First-principles data

DFT-PBEsol predicts that a Ge atom occupying a Ga lattice site (next to 3 As and 1 P) in Ga2AlPAs2 in C2, No. 5 (1 of 12 replaced) has a calculated maximum gap around the Fermi energy of 0.694 eV and a calculated E_gap (HOMO-LUMO) of 0.000 eV.
MACE-MPA-0 (machine-learned potential) gives a neutral In-on-Cu antisite (site 2 of 2) in Cu6InGa in P-6m2 (24-atom cell, from the pure elements) a formation enthalpy of 0.78 eV.
r2SCAN+SOC predicts that WAl in P4/nmm, No. 129 has a DOS within ~0.2 eV of E_F of 0.438 states/eV per atom and an average band velocity magnitude at E_F of 4.509 10⁵ m/s.
optPBE-vdW gives Nb substituting for Np in NpSi2 in C2/c (1 in 8) a DOS within ~0.4 eV of E_F of 1.505 states/eV per atom, a spin polarisation in the vicinity of the Fermi level of 8.20 %, a total magnetic moment per cell of 3.914 μB and a largest on-site spin moment of 3.533 μB.
DFT-HSE06 predicts that PtPd8As2 in C2/m, No. 12 (remark: doubtful: it includes the strain energy of another functional's geometry) has an E_form of -0.37 eV/atom.
DFT-PBEsol predicts that a 2D sheet of Te2SeO7 has an E_vac − E_VBM of 8.12 eV.
DFT (LDA) gives a Cu atom occupying an Au lattice site in Ta4AuSiC2 in P-6m2, No. 187 (1 of 4 replaced) (remark: doubtful: it includes the strain energy of another functional's geometry) a substitutional energy of 0.91 eV.
DFT-PBEsol predicts that a S atom occupying a Se lattice site in Ni5InSe in P4/mmm, No. 123 (1 of 4 replaced) has a substitutional energy of -0.79 eV.